NH<sub>3</sub>F (R-3m); BSE on r2SCAN; N K-edge XLD: 16.563 Mb; energy of the first N K-edge peak below the conduction band minimum (BSE): 4.9 eV
CNOF<sub>5</sub> (Pm); BSE on r2SCAN; N K-edge XLD: 24.244 Mb; energy of the first N K-edge peak below the conduction band minimum (BSE): 10 eV
NO<sub>2</sub>PF<sub>6</sub> (C2/m); BSE on r2SCAN; N K-edge XLD: 23.101 Mb; energy of the first N K-edge peak below the conduction band minimum (BSE): 9.6 eV